{"compound": "IrCoHf2La", "space_group": "#63", "method": "r2SCAN+rVV10", "V/N [Å³/atom]": 20.8}
{"compound": "PdNbTa", "space_group": "#129", "method": "DFT (PBEsol)", "V/N [Å³/atom]": 16.6}
{"compound": "LuScIn2", "space_group": "P4/mmm", "method": "DFT (r2SCAN)", "V/N [Å³/atom]": 23.4}
{"compound": "ordered In0.5Ga0.25Al0.25Sb0.5As0.25P0.25", "space_group": "#8", "method": "hybrid DFT (HSE06)", "V/N [Å³/atom]": 27.9}